formula  symmetry  method  formation energy [eV per atom]
La4Hf3TiO14  R-3m  DFT-PBE  -3.51